8-formula-unit BaTiO₃ perovskite supercell with 1 Na substituted for Ba and 1 F for O, most stable of the configurations tested, unstressed, P1 space group
functional: DD-PBE0 on r²SCAN+rVV10 geometries
remark: not checked against measurements; functionals give different space groups
calculated band gap: 3.63 eV

wz-GaN:Zn,Ge with 12.5% Zn and 12.5% Ge as percentages of all cation sites, zero external stress, single Ga₃₆Zn₆Ge₆N₄₈ SQS cell, concerted ferroelectric switching via layered hexagonal geometry
functional: HSE06 on r²SCAN+rVV10 geometries
calculated band gap (at the transition state): 2.05 eV

parallel (P) GaSe-type AlS on PtS₂, stacked AbC BccB from bottom to top, site order bottom to top, uppercase = anion, coherently strained layers
functional: HSE06 on r²SCAN+rVV10 geometries
remark: not checked against measurements
calculated band gap: 2.27 eV

Y-doped ferroelectric orthorhombic HfO₂ (Pca2_1) with 12.5% of the cations substituted, the dopants clustered on neighboring sites and charge-compensating vacancies on 3.12% of the O sites, stress: 0, cell: Hf₂₈Y₄O₆₂, polarization switching: homogeneous, path: via tetragonal
functional: HSE06 on r²SCAN+rVV10 geometries
calculated band gap (at the transition state): 5.81 eV

antipolar orthorhombic (Pbca) ZrO2 with Y on 12.5% of the cation sites, Ge on 6.25% of the cation sites and compensating vacancies on 3.12% of the O sites, stress-free, one quasi-random Zr26Y4Ge2O62 cell
functional: HSE06 on r²SCAN+rVV10 geometries
remark: not checked against measurements
calculated band gap (counting any defect levels): 5.20 eV

layered hexagonal (held flat) Al0.75Sc0.25N with Si on 4.17% of the cation sites and C on 4.17% of the anion sites, stress-free, one quasi-random Al34Sc12Si2C2N46 cell
functional: DFT-LDA
remark: the same calculation in HSE06 missed its lab check
calculated band gap (counting any defect levels): 1.64 eV

Mg-Si co-doped h-BN-like Al₀.₇₅Sc₀.₂₅N (8.33% Mg, 8.33% Si of cation sites), constrained to be planar, fully relaxed Al₂₈Sc₁₂Si₄Mg₄N₄₈ supercell, one special quasi-random structure
functional: HSE06 on r²SCAN+rVV10 geometries
remark: this method missed its lab check
calculated band gap (counting any defect levels): 3.11 eV

an α-In2Se3-type monolayer of GaInSe3 (Se-Ga-Se-In-Se from the bottom), relaxed from a polar start, fourfold metal below and sixfold above
functional: r²SCAN+rVV10
remark: not checked against measurements
calculated band gap: 0.82 eV

(Si, C)-codoped rock-salt AlN with 4.17% of the cations replaced by Si and 4.17% of the anions by C, fully relaxed Al₄₆Si₂C₂N₄₆ supercell, one special quasi-random structure
functional: HSE06 on r²SCAN+rVV10 geometries
remark: this method missed its lab check
calculated band gap (counting any defect levels): 5.05 eV

orthorhombic antipolar polymorph of Hf₀.₅Zr₀.₅O₂ with Pbca symmetry, film constrained in plane to the (011) net of the polar phase, biaxially strained by +1%, own lowest-energy orientation, alloy modeled by one Hf₁₆Zr₁₆O₆₄ SQS
functional: GGA-PBEsol
remark: not checked against measurements
calculated band gap: 3.91 eV

vacancy-compensated Ho-doped Pca2₁ Hf₀.₅Zr₀.₅O₂, Ho on 18.8% of cation sites and vacancies on 4.69% of O sites, fully relaxed Hf₁₃Zr₁₃Ho₆O₆₁ supercell, one special quasi-random structure
functional: HSE06 hybrid DFT
remark: not checked against measurements; the polar phase is strongly distorted; a more distorted form of the stress-free polar phase is lower; 4f levels left out
calculated band gap (counting any defect levels): 5.35 eV

polar o-Hf₀.₅Zr₀.₅O₂ co-doped on the cation sublattice with Y (12.5%) and Mo (6.25%), fully relaxed Hf₁₃Zr₁₃Y₄Mo₂O₆₄ supercell, one special quasi-random structure
functional: GGA-PBEsol
remark: not checked against measurements
calculated band gap (counting any defect levels): 1.84 eV

vacancy-compensated Eu-doped Pca2₁ HfO₂, Eu on 12.5% of cation sites and vacancies on 3.12% of O sites, fully relaxed, one Hf₂₈Eu₄O₆₂ SQS, lowest unconstrained polarization switching pathway found for 32 f.u.
functional: HSE06 on r²SCAN+rVV10 geometries
remark: 4f levels left out
calculated band gap (at the transition state): 5.40 eV

polar o-ZrO₂ co-doped on the cation sublattice with Sr (3.12%) and Mo (3.12%), zero pressure, single Zr₃₀SrMoO₆₄ SQS realization, uniform (no nucleation or domain walls) switching through the tetragonal phase
functional: HSE06 on r²SCAN+rVV10 geometries
calculated band gap (at the transition state): 3.46 eV

cubic (B1) ZnO with 4.17% Li on the cation sublattice and 2.08% compensating vacancies on the O sublattice, fully relaxed Zn₄₆Li₂O₄₇ supercell, one special quasi-random structure
functional: HSE06 on r²SCAN+rVV10 geometries
remark: this method missed its lab check
calculated band gap (counting any defect levels): 2.47 eV

zinc blende Al₀.₆₇Sc₀.₃₃N co-doped with 2.08% Ca and 2.08% Si on the cation sites, fully relaxed Al₃₀Sc₁₆SiCaN₄₈ supercell, one special quasi-random structure
functional: HSE06 on r²SCAN+rVV10 geometries
remark: this method missed its lab check
calculated band gap (counting any defect levels): 3.49 eV

cation-deficient wurtzite Zn₀.₆₇Mg₀.₃₃O with 4.17% of cation sites vacant to compensate Sc on 8.33% of cation sites, fully relaxed Zn₂₆Mg₁₆Sc₄O₄₈ supercell, one special quasi-random structure
functional: HSE06 hybrid DFT
remark: this method missed its lab check
calculated band gap (counting any defect levels): 3.18 eV

substoichiometric polar Pca2_1 ZrO₂ with uncompensated oxygen vacancies occupying 3.12% of the O sublattice, in-plane lattice fixed to that of the (111)-oriented polar phase under 0% biaxial strain, own lowest-energy orientation, Zr₃₂O₆₂ supercell
functional: HSE06 on r²SCAN+rVV10 geometries
remark: not checked against measurements
calculated band gap (counting any defect levels): 2.22 eV

layered hexagonal (held flat) ZnO with Ca on 8.33% of the cation sites, clamped to the wurtzite phase's (0001) plane at -1% biaxial strain, one quasi-random Zn44Ca4O48 cell
functional: r2SCAN meta-GGA
remark: the same calculation in HSE06 missed its lab check
calculated band gap (counting any defect levels): 1.66 eV

polar orthorhombic (Pca21) Hf0.25Zr0.75O2 with Si on 3.12% of the cation sites, stress-free, one quasi-random Zr24Hf7SiO64 cell
functional: r²SCAN+rVV10
remark: not checked against measurements
calculated band gap (counting any defect levels): 4.43 eV

bilayer of α-In2Se3-type Al2Se3 (fourfold side down) in AbBcA CbBaC stacking, stacking sequence read from the bottom up, capital letters denote anions
functional: HSE06 on r²SCAN+rVV10 geometries
remark: not checked against measurements
calculated band gap: 0.43 eV

antipolar orthorhombic (Pbca) Hf0.5Zr0.5O2 with Ca on 6.25% of the cation sites and Ta on 12.5% of the cation sites, stress-free, one quasi-random Hf13Zr13Ta4Ca2O64 cell
functional: HSE06 on r²SCAN+rVV10 geometries
remark: not checked against measurements
calculated band gap (counting any defect levels): 4.82 eV

zinc blende AlN co-doped with 12.5% In and 12.5% Y on the cation sites, fully relaxed Al₃₆In₆Y₆N₄₈ supercell, one special quasi-random structure
functional: GGA-PBEsol
remark: the same calculation in HSE06 missed its lab check
calculated band gap (counting any defect levels): 2.48 eV

tetragonal (P42/nmc) ZrO₂:Y,Cl with Y at a cation-site fraction of 3.12% and Cl at an anion-site fraction of 1.56%, fully relaxed Zr₃₁YO₆₃Cl supercell, one special quasi-random structure
functional: HSE06 on r²SCAN+rVV10 geometries
remark: not checked against measurements
calculated band gap (counting any defect levels): 5.57 eV